Calculations on a neutral V vacancy in TaV2Mn3 (P4/mmm) (24-atom cell) with r²SCAN (remark: doubtful) yield a mean outward NN displacement Δr around the defect of -0.024 Å and a largest displacement magnitude among host-lattice atoms of 0.059 Å.

Calculations on a neutral Sr vacancy (V_{Sr}) in SrZnC2N4 (P2_1/m, #11) (32-site supercell) with r²SCAN yield a mean outward NN displacement Δr around the defect of 0.127 Å and a largest displacement magnitude among host-lattice atoms of 0.191 Å.

With r²SCAN, we obtain for a neutral Ga vacancy (14-fold site) in Co5Ga3 (Cmmm) (32-atom cell) a mean outward NN displacement Δr around the defect of -0.035 Å and a largest displacement magnitude among host-lattice atoms of 0.096 Å.

With HSE06, we obtain for a neutral Se vacancy (V_{Se}) (next to 1 Cd, 1 Mg and 2 Zn) in MgCd2ZnSe4 (Pm, #6) (32-site supercell) a mean outward NN displacement Δr around the defect of -0.033 Å and a largest displacement magnitude among host-lattice atoms of 1.061 Å.

Calculations on a neutral Fe vacancy in Fe2CoAl4 (I4/mmm) (28-atom cell) with r²SCAN yield a mean outward NN displacement Δr around the defect of 0.010 Å and a largest displacement magnitude among host-lattice atoms of 0.055 Å.

Calculations on a neutral Pd vacancy (V_{Pd}) (site 4 of 4) in TaPd9Ga2 (P4/mmm, #123) (48-site supercell) with r²SCAN (remark: doubtful: the cells may differ in a second way, such as a distortion that only some of them made, so their differences needn't come from the stated change) yield a mean outward NN displacement Δr around the defect of -0.081 Å and a largest displacement magnitude among host-lattice atoms of 0.412 Å.

Calculations on a neutral Nb vacancy (V_{Nb}) in Nb3Zn (Pm-3n, #223) (32-site supercell) with r²SCAN yield a mean outward NN displacement Δr around the defect of -0.009 Å and a largest displacement magnitude among host-lattice atoms of 0.194 Å.

Calculations on a neutral Ge vacancy (site 11 of 11) in Sn5Ge11 (P1) (48-atom cell) with PBEsol yield a mean outward NN displacement Δr around the defect of -0.567 Å and a largest displacement magnitude among host-lattice atoms of 0.590 Å.

With PBEsol, we obtain for a neutral Ni vacancy (V_{Ni}) (next to 8 Co, 2 Ni and 2 Ru) in RuCo4Ni3 (Pmmm, #47) (32-site supercell) a mean outward NN displacement Δr around the defect of -0.028 Å and a largest displacement magnitude among host-lattice atoms of 0.081 Å.

Calculations on a neutral Sc vacancy (next to 1 Rh, 3 Sc and 12 Zn) in Sc3RhZn8 (Cm) (36-atom cell) with r²SCAN yield a mean outward NN displacement Δr around the defect of -0.009 Å and a largest displacement magnitude among host-lattice atoms of 0.181 Å.

Calculations on a neutral K vacancy (V_{K}) (14-fold site) in K2Li2SSe (P4mm, #99) (24-site supercell) with r²SCAN yield a mean outward NN displacement Δr around the defect of -0.053 Å and a largest displacement magnitude among host-lattice atoms of 0.168 Å.

With r²SCAN, we obtain for a neutral Sn vacancy (V_{Sn}) (4-fold site) in La2Ir4Sn3Ge (P-4m2, #115) (30-site supercell) a mean outward NN displacement Δr around the defect of -0.797 Å and a largest displacement magnitude among host-lattice atoms of 0.798 Å.

Calculations on a neutral Ge-on-Si antisite (site 8 of 9) in SnGe4Si9 (R3m) (42-atom cell) with r²SCAN yield a mean outward NN displacement Δr around the defect of 0.038 Å and a largest displacement magnitude among host-lattice atoms of 0.047 Å.

Calculations on a neutral As vacancy (V_{As}) (site 4 of 6) in In6GaNAs6 (P1, #1) (42-site supercell) with PBEsol yield a mean outward NN displacement Δr around the defect of -0.407 Å and a largest displacement magnitude among host-lattice atoms of 0.552 Å.

Calculations on neutral Mn on the Zr site (Mn_{Zr}) (13-fold site) in Zr3Mn2Au (P4/mmm, #123) (24-site supercell) with r²SCAN yield a mean outward NN displacement Δr around the defect of -0.054 Å and a largest displacement magnitude among host-lattice atoms of 0.426 Å.

With r²SCAN, we obtain for a neutral Mn vacancy (V_{Mn}) in MnCo4Ga3 (R-3m, #166) (32-site supercell) a mean outward NN displacement Δr around the defect of -0.063 Å and a largest displacement magnitude among host-lattice atoms of 0.179 Å.